According to rVV10, Ni2Fe7 (space group P-3m1) has a frequency of the lowest Γ-point optical mode (negative values denote imaginary frequencies) of 127.7 cm⁻¹.